r2SCAN predicts that cubic CaIn3 (Pm-3m) has a lowest zone-center optical phonon frequency (negative if imaginary) of 75.40 1/cm. PET-MAD-S 1.6 (machine-learned potential) gives monoclinic TaAsP (P2/c) a lowest zone-center optical phonon frequency (negative if imaginary) of 100.2 1/cm. PBEsol gives BaSrSbCl (R3m) a lowest zone-center optical phonon frequency (negative if imaginary) of 75.93 1/cm. PET-OMat-S (machine-learned potential) predicts that orthorhombic In2Al3N4Sb (Imm2) has a lowest zone-center optical phonon frequency (negative if imaginary) of 71.83 1/cm. MACE-MPA-0 (machine-learned potential) gives tetragonal CoPtPdSi3 (P4mm) (remark: doubtful: it relaxed to a cell whose proportions differ from the given one's by over 8%) a lowest zone-center optical phonon frequency (negative if imaginary) of -50.45 1/cm. PET-OMat-S (machine-learned potential) gives rhombohedral MnZn3S2Te2 (R-3m) a lowest zone-center optical phonon frequency (negative if imaginary) of 16.53 1/cm. SevenNet-0 (machine-learned potential) predicts that tetragonal Na3SeO4F (I4/mcm) has a lowest zone-center optical phonon frequency (negative if imaginary) of -109.8 1/cm. MACE-MPA-0 (machine-learned potential) predicts that Bi2SiN2O2 (P-3m1) has a lowest zone-center optical phonon frequency (negative if imaginary) of 53.28 1/cm.